Calculated properties

Compound, Symmetry, Case, Functional, True shear stress (at 1.4% shear strain) [GPa], True shear stress (at 3.5% shear strain) [GPa], True shear stress (at 7% shear strain) [GPa], True shear stress (at 10.5% shear strain) [GPa], True shear stress (at 14% shear strain) [GPa], True shear stress (at 17.5% shear strain) [GPa]
InP (indium phosphide), F-43m, "ordered alloy with Sb on 1 of 8 P sites, charge-neutral In8P7Sb cell with F-43m symmetry, sheared on the (111) plane in the [11-2] direction, remaining stresses relaxed to zero", DFT-PBEsol, 0.32, 0.78, 1.45, 2.03, 2.50, 2.89